Relaxed structures from a DFT study of HfCp(NMe2)3 adsorbed on TiN(111), with a full layer of O in the places of the next N

They can include metastable forms and reference structures, such as a clean host or a free molecule. Learned potentials proposed many of the starting structures, and made any amorphous part.

A slab (C11H23HfN60O38Ti76), relaxed in r2SCAN+rVV10 with the first 76 atoms held:
209
Lattice="13.0203 0 0 -6.5102 11.2759 0 0 0 33" pbc="T T F"
O 1.713 0.198 5
O 6.853 0.791 5
O 11.992 1.385 5
O 4.112 1.978 5
O 9.251 2.572 5
O 1.371 3.165 5
O 6.51 3.759 5
O -1.371 4.352 5
O 3.769 4.946 5
O 8.909 5.539 5
O 1.028 6.133 5
O 6.168 6.726 5
O -1.713 7.319 5
O 3.426 7.913 5
O -4.454 8.506 5
O 0.685 9.1 5
O 5.825 9.693 5
O -2.056 10.287 5
O 3.084 10.88 5
Ti 3.426 0.396 5.95
Ti 8.566 0.989 5.95
Ti 0.685 1.583 5.95
Ti 5.825 2.176 5.95
Ti 10.964 2.769 5.95
Ti 3.084 3.363 5.95
Ti 8.223 3.957 5.95
Ti 0.343 4.55 5.95
Ti 5.482 5.143 5.95
Ti -2.398 5.737 5.95
Ti 2.741 6.33 5.95
Ti 7.881 6.924 5.95
Ti 0 7.517 5.95
Ti 5.14 8.111 5.95
Ti -2.741 8.704 5.95
Ti 2.398 9.298 5.95
Ti -5.482 9.891 5.95
Ti -0.343 10.485 5.95
Ti 4.797 11.078 5.95
N 0 0 7.17
N 5.14 0.594 7.17
N 10.279 1.187 7.17
N 2.398 1.78 7.17
N 7.538 2.374 7.17
N -0.343 2.967 7.17
N 4.797 3.561 7.17
N 9.937 4.154 7.17
N 2.056 4.748 7.17
N 7.195 5.341 7.17
N -0.685 5.935 7.17
N 4.454 6.528 7.17
N -3.426 7.122 7.17
N 1.713 7.715 7.17
N 6.853 8.309 7.17
N -1.028 8.902 7.17
N 4.112 9.495 7.17
N -3.769 10.089 7.17
N 1.371 10.682 7.17
Ti 1.713 0.198 8.389
Ti 6.853 0.791 8.389
Ti 11.992 1.385 8.389
Ti 4.112 1.978 8.389
Ti 9.251 2.572 8.389
Ti 1.371 3.165 8.389
Ti 6.51 3.759 8.389
Ti -1.371 4.352 8.389
Ti 3.769 4.946 8.389
Ti 8.909 5.539 8.389
Ti 1.028 6.133 8.389
Ti 6.168 6.726 8.389
Ti -1.713 7.319 8.389
Ti 3.426 7.913 8.389
Ti -4.454 8.506 8.389
Ti 0.685 9.1 8.389
Ti 5.825 9.693 8.389
Ti -2.056 10.287 8.389
Ti 3.084 10.88 8.389
N 3.436 0.395 9.611
N 8.562 0.982 9.613
N 0.69 1.581 9.611
N 5.826 2.165 9.61
N 10.96 2.765 9.61
N 3.085 3.36 9.608
N 8.229 3.972 9.598
N 0.341 4.555 9.61
N 5.481 5.136 9.611
N -2.397 5.737 9.606
N 2.753 6.315 9.598
N 7.888 6.924 9.611
N -0.004 7.524 9.612
N 5.135 8.116 9.612
N -2.732 8.711 9.609
N 2.389 9.301 9.61
N -5.499 9.887 9.597
N -0.343 10.484 9.608
N 4.795 11.078 9.606
Ti 10.268 1.174 10.831
Ti 2.413 1.773 10.829
Ti 7.554 2.411 10.784
Ti -0.343 2.968 10.794
Ti 4.804 3.533 10.818
Ti 9.94 4.161 10.817
Ti 2.061 4.738 10.819
Ti 7.191 5.348 10.817
Ti -0.689 5.95 10.828
Ti 4.463 6.528 10.816
Ti -3.402 7.141 10.817
Ti 1.738 7.679 10.78
Ti 6.852 8.3 10.813
Ti 4.083 9.505 10.821
Ti -3.81 10.088 10.785
Ti 6.501 11.273 10.815
Ti 5.167 0.559 10.877
Ti -1.012 8.941 10.874
Ti 1.328 10.676 10.871
N 6.873 0.837 12.018
N -4.462 8.511 12.049
N 0.717 9.055 12.012
N -2.104 10.281 12.02
N 1.711 0.186 12.05
N 11.988 1.385 12.057
N 4.11 1.98 12.056
N 9.244 2.58 12.054
N 1.369 3.165 12.056
N 6.52 3.757 12.056
N -1.368 4.35 12.06
N 3.773 4.938 12.059
N 8.913 5.543 12.058
N 1.039 6.132 12.052
N 6.168 6.725 12.063
N -1.714 7.313 12.051
N 3.424 7.899 12.053
N 5.816 9.692 12.059
N 3.09 10.878 12.053
Ti 3.449 0.363 13.22
Ti 8.529 0.978 13.207
Ti 5.843 2.145 13.219
Ti 0.015 7.542 13.207
Ti -2.725 8.733 13.203
Ti 2.368 9.292 13.206
Ti 0.69 1.585 13.27
Ti 10.966 2.76 13.3
Ti 3.105 3.339 13.326
Ti 8.213 3.915 13.335
Ti 0.336 4.547 13.299
Ti 5.477 5.134 13.298
Ti -2.389 5.762 13.326
Ti 2.719 6.356 13.335
Ti 7.889 6.915 13.295
Ti 5.148 8.114 13.296
Ti -5.444 9.9 13.317
Ti 4.769 11.068 13.345
O 10.283 1.185 14.226
O 2.396 1.781 14.222
O 7.536 2.364 14.25
O -0.344 2.965 14.231
O 4.795 3.56 14.232
O 9.935 4.159 14.227
O 2.062 4.745 14.228
O 7.2 5.337 14.229
O -0.686 5.933 14.229
O 4.449 6.525 14.23
O -3.428 7.121 14.225
O 1.709 7.718 14.246
O 6.861 8.313 14.235
O 4.113 9.491 14.228
O -3.766 10.083 14.249
O 6.503 11.269 14.226
O 5.116 0.618 14.399
O -1.041 8.866 14.375
O 1.394 10.678 14.353
Ti -0.345 10.474 14.835
H 1.626 0.672 16.147
H -1.67 7.462 16.3
H -4.112 8.521 16.319
H 3.774 1.834 16.399
H 1.818 9.481 16.627
H 8.117 0.421 16.729
H 6.567 1.264 16.717
H 0.467 8.35 16.784
N -0.087 10.41 16.855
H -5.174 10.437 17.007
C 1.749 0.162 17.103
C 0.866 9.301 17.135
C 7.11 0.425 17.156
C -2.211 7.774 17.181
C -3.514 8.315 17.194
C 3.743 1.453 17.425
N 3.148 0.118 17.481
H 4.771 1.447 17.812
H 1.167 0.715 17.853
H 3.18 2.162 18.046
Hf -1.975 10.111 18.104
H 7.179 0.578 18.237
H 1.069 9.23 18.21
C -1.764 7.675 18.525
C -3.87 8.565 18.54
H -0.811 7.28 18.846
H -4.8 8.996 18.881
C -2.793 8.158 19.367
N -1.301 10.862 19.875
H 3.98 1.287 20.03
H -0.051 9.19 20.197
H -2.759 8.219 20.445
C 4.736 0.75 20.599
C -0.375 10.106 20.697
H 5.559 1.446 20.819
H 0.528 10.691 20.924
H 4.291 0.461 21.561
H -0.827 9.817 21.657
